DFT results

GGA-PBE predicts that Cd3S2Se in P-3m1 (+1.5% biaxial strain in the (10-10) plane, other dimensions held) has a DOS at the Fermi level of 0.078 states/eV per atom. rVV10 gives HfVSi2 in Cmmm a DOS at the Fermi level of 0.524 states/eV per atom and an average Fermi velocity of 3.866 10⁵ m/s. r²SCAN predicts that ordered Sn0.5Ge0.5 in I-4m2 (+2% uniaxial strain along [110]) has a DOS at the Fermi level of 0.416 states/eV per atom, an average Fermi velocity of 13.16 10⁵ m/s, an E_strained − E_unstrained of 3.449 meV atom⁻¹ and a uniaxial stress (+ tensile, − compressive) of 2.385 GPa. WC gives NbZrCN in P4/mmm (at 4 GPa) a DOS at the Fermi level of 0.344 states/eV per atom and an average Fermi velocity of 8.018 10⁵ m/s. SCAN gives ReMoS2Se2 in P3m1 a DOS at the Fermi level of 0.486 states/eV per atom. rVV10 predicts that WVS2Te2 in P3m1 has a DOS at the Fermi level of 0.305 states/eV per atom, a spin polarization around the Fermi energy of -54.26 % and a maximum site-projected spin moment of 0.647 μ_B. r²SCAN+rVV10 gives W2Mo3N5 in P-6m2 (remark: doubtful) a DOS at the Fermi level of 0.590 states/eV per atom. rev-vdW-DF2 gives Mg3Al4 in C2/m (+2% biaxial strain in the (001) plane, other dimensions held) a DOS at the Fermi level of 0.395 states/eV per atom. r²SCAN gives TiWAl in P-6m2 a DOS at the Fermi level of 0.397 states/eV per atom and an average Fermi velocity of 5.321 10⁵ m/s. SCAN gives Mg2BiTaN4 in I-4m2 a DOS at the Fermi level of 0.089 states/eV per atom. LDA predicts that rock-salt zirconium monocarbide in Fm-3m has a DOS at the Fermi level of 0.148 states/eV per atom. LDA gives TiAg in P4/nmm a DOS at the Fermi level of 0.581 states/eV per atom and an average Fermi velocity of 3.943 10⁵ m/s. PBE+D3(BJ) gives iridium ditelluride in P-3m1 a DOS at the Fermi level of 0.579 states/eV per atom and an average Fermi velocity of 6.028 10⁵ m/s. LDA predicts that PdPtGeSi in Pm (at 7.5 GPa) has a DOS at the Fermi level of 0.245 states/eV per atom. r²SCAN predicts that RuSi2 in Fm-3m has a DOS at the Fermi level of 0.792 states/eV per atom and an average Fermi velocity of 5.465 10⁵ m/s. GGA-PBEsol gives VSiC2 in P63mc a DOS at the Fermi level of 0.526 states/eV per atom.